Simulation summary

## hexagonal Ru in P6_3/mmc, No. 194, adsorbed Br* on the (0001) facet, unreconstructed, with the B step (close-packed, with a triangular microfacet), on the vicinal (01-19) surface with terraces 10.5 Å wide on average, between A and B steps in turn, one Br per 8.1 Å of step, with Br at the step, bonded to 1 Ru of the step's edge and 1 Ru of the terrace
DFT-PBEsol results
remark: not checked against measurements; on a coarse k-mesh; may be a saddle
relative energy (lowest-energy step site set to zero): 0.58 eV

## monoclinic HfO2 in P21/c, C on O's site next to La on Hf's site, charge 0, spin 1/2, on the O site with 4 Hf at a mean 2.20 Å, about C1 symmetry, nucleus: La with 6 O at 2.24 to 2.45 Å and 1 C at 2.56 Å, part of the defect, 2.56 Å from the atom with the most spin
PBEsol on HSE06 geometries results
spin density integrated over the atom's Voronoi cell: 0.033 electrons